cubic cesium tin bromide (space group Pm-3m, no. 221), start: r²SCAN
functional: G0W0 from r2SCAN
smallest direct quasiparticle gap from G0W0 on top of r2SCAN: 1.19 eV
r2SCAN-based G0W0 direct–fundamental gap difference: 0.00 eV

ordered In0.2Al0.8Sb (space group Imm2, no. 44)
functional: G0W0 from r2SCAN
smallest direct quasiparticle gap from G0W0 on top of r2SCAN: 1.84 eV
r2SCAN-based G0W0 direct–fundamental gap difference: 0.14 eV

BaAg2TiS4 (space group I-42m)
functional: G0W0 from r2SCAN
smallest direct quasiparticle gap from G0W0 on top of r2SCAN: 1.46 eV
r2SCAN-based G0W0 direct–fundamental gap difference: 0.00 eV

cesium lead tantalum oxide CsPb2Ta3O10 (space group P4/mmm, no. 123), start: r²SCAN
functional: G0W0 from r2SCAN
smallest direct quasiparticle gap from G0W0 on top of r2SCAN: 4.42 eV
r2SCAN-based G0W0 direct–fundamental gap difference: 0.87 eV

barium cadmium titanium selenide BaCdTiSe4 (space group I-4, no. 82), start: r²SCAN
functional: G0W0 from r2SCAN
smallest direct quasiparticle gap from G0W0 on top of r2SCAN: 2.14 eV
r2SCAN-based G0W0 direct–fundamental gap difference: 0.00 eV

potassium borohydride (space group P3m1, no. 156), start: r²SCAN
functional: G0W0 from r2SCAN
smallest direct quasiparticle gap from G0W0 on top of r2SCAN: 9.75 eV
r2SCAN-based G0W0 direct–fundamental gap difference: 0.26 eV

zinc cyanamide (space group I-4m2, no. 119)
functional: G0W0 from r2SCAN
smallest direct quasiparticle gap from G0W0 on top of r2SCAN: 5.69 eV
r2SCAN-based G0W0 direct–fundamental gap difference: 0.62 eV

rubidium hexafluoroarsenate (space group R-3, no. 148), start: r²SCAN
functional: G0W0 from r2SCAN
smallest direct quasiparticle gap from G0W0 on top of r2SCAN: 11.33 eV
r2SCAN-based G0W0 direct–fundamental gap difference: 0.00 eV

CaSnS2 (space group I41/amd), start: r²SCAN
functional: G0W0 from r2SCAN
smallest direct quasiparticle gap from G0W0 on top of r2SCAN: 1.17 eV
r2SCAN-based G0W0 direct–fundamental gap difference: 0.03 eV

Cs2SnAs2 (space group Ibam), start: r²SCAN
functional: G0W0 from r2SCAN
smallest direct quasiparticle gap from G0W0 on top of r2SCAN: 2.19 eV
r2SCAN-based G0W0 direct–fundamental gap difference: 0.27 eV

rubidium auride (space group Pm-3m, no. 221), start: r²SCAN
functional: G0W0 from r2SCAN
smallest direct quasiparticle gap from G0W0 on top of r2SCAN: 2.85 eV
r2SCAN-based G0W0 direct–fundamental gap difference: 1.50 eV

scheelite-type lead molybdate, start: r²SCAN
functional: G0W0 from r2SCAN
smallest direct quasiparticle gap from G0W0 on top of r2SCAN: 4.29 eV
r2SCAN-based G0W0 direct–fundamental gap difference: 0.12 eV